Calculated properties

[r²SCAN] Li5BiF8 (C2/m): theoretical minimum direct band gap = 5.519 eV
[r²SCAN] WAs2 (P63/mmc): theoretical energy band gap = 0.0 eV
[LAK] Al3NPAs (Imm2) (remark: doubtful): hole effective mass (harmonic mean over directions) = 0.441 m_0
[DFT-LDA] MnAl (Pm-3m), +1% biaxial strain in the (111) plane: average volume per atom = 12 Å^3/atom
[GGA-PBEsol] Li2CuBiS4 (I-42m): compression modulus = 42 GPa
[GGA-PBEsol] ordered In0.5Ga0.5P0.25Sb0.75 (Cm), pressure: 4.5 GPa: lowest zone-center optical phonon frequency (negative if imaginary) = 26.84 cm^-1
[GGA-PBEsol] Cu8Se3O (F-43m) (remark: doubtful: the cell and its end members may not have kept one structure): Cu2O–Cu2Se mixing energy (Pn-3m endmembers as reference) = 89.86 meV atom⁻¹
[HSE] In3GaAs3Sb (Cm) (remark: doubtful: it includes the strain energy of another functional's geometry): ΔHf = -0.3 eV per atom
[M08-SO] GaAl5P6 (P-4m2), pressure: 1 GPa: theoretical minimum direct band gap = 4.126 eV
[r²SCAN] ScPd4CuGa2 (P4/mmm): ΔHf = -0.7 eV per atom
[GGA-PBEsol] HfNb2O4 (I41/amd), in the unit cell of HfV2O4: electronic density of states near the Fermi level (within about 0.4 eV) = 0.271 states/eV per atom
[r2SCAN+D3(BJ)] InAlO3 (Cmc21): electron effective mass m* = 0.32 m_0
[HISS] V3Cu2 (I4/mmm), at 4 GPa: theoretical energy band gap = 0.0 eV
[GGA-PBEsol] Sr4In6O12Te (I-43m) (remark: doubtful): low-frequency dielectric constant = 10
[PET-OMat-S (machine-learned potential)] Sc3AuGa2 (P4/mmm): C44 = 61.00 GPa, νH = 0.333
[r²SCAN] MoPtNi2 (Pmm2): average volume per atom = 13 Å^3/atom
[r2SCAN+D3(BJ)-ATM] ordered Cs0.25Rb0.75Br0.75I0.25 (Amm2) (remark: doubtful: it includes the strain energy of another functional's geometry): Rb4Br3I–Cs4Br3I mixing energy (Cmmm endmembers as reference) = 6.784 meV atom⁻¹
[PBEsol+DMFT] wolframite InNbO4: theoretical energy band gap = 4.6 eV
[AM05] ordered Hf0.5Ti0.5Ni3 (P-6m2): average volume per atom = 12 Å^3/atom
[r²SCAN] Pd3Ag (I4/mmm): unit-cell edge length a = 3.919 angstrom, c-axis lattice parameter = 8.051 angstrom, ρ = 11.47 g/cm3, average distance from each atom to its closest neighbor = 2.771 angstrom
[HSE] PbZnSSe (P3m1): theoretical energy band gap = 2.0 eV
[r²SCAN] ordered In1.5Ga0.5S1.5Se1.5 (R3), (0001)-plane biaxial strain: -3%: average volume per atom = 22 Å^3/atom
[r²SCAN] Ba4ZnCuO6 (C2/m) (remark: doubtful): hole effective mass (harmonic mean over directions) = 2.155 m_0
[r²SCAN] V5Ir (Cmmm): electronic density of states near the Fermi level (within about 0.2 eV) = 0.732 states/eV per atom
[rev-vdW-DF2] tetragonal PbTiO3 (P4mm), +1% uniaxial strain along [100]: theoretical energy band gap = 1.8 eV
[HSEsol] Sc3Os2Au (P4/mmm): average volume per atom = 17 Å^3/atom
[GGA-PBEsol] Mg5PdAl (P4/mmm): electronic density of states near the Fermi level (within about 0.2 eV) = 0.335 states/eV per atom
[DFT-LDA] RbScTe2 (R-3m): average volume per atom = 31 Å^3/atom
[optB88-vdW] ScAlO3 (P21/m): ΔHf = -3.7 eV per atom
[r2SCAN+D3(BJ)] BaWS4 (I41/a): ΔHf = -1.3 eV per atom
[r²SCAN] Ti4CN3 (Amm2): electronic density of states near the Fermi level (within about 0.2 eV) = 0.478 states/eV per atom, degree of spin polarisation around EF = 35.94 %, largest local spin magnetic moment μ_spin = 0.342 Bohr magnetons
[GGA-PBEsol] Hf2CGe (R3m): ΔHf = -0.9 eV per atom